Task: estimate the PBEsol result for CaBa7O8 [P-6m2].
Answer: ΔHf -2.63 eV atom⁻¹

Task: estimate the GFN1-xTB (tight binding) result for In2Al2PAs3 [R3m] (+3.38% shear strain between [1-100] and [11-20]).
Answer: lowest optical phonon frequency at Γ (imaginary shown as negative) 16.90 cm⁻¹

Q: What does LDA give for CuCo2Ti3 [P4/mmm]?
A: The mean density of states in a window of roughly ±0.4 eV centred on EF is 1.263 states/eV per atom and the highest spin magnetic moment among all atomic sites is 0.000 μ_B.

Q: What does HSE06 give for Ru2LaSiAs [I4mm] (+1% biaxial strain in the (001) plane, other dimensions held)?
A: The mean density of states in a window of roughly ±0.2 eV centred on EF is 0.327 states/eV per atom.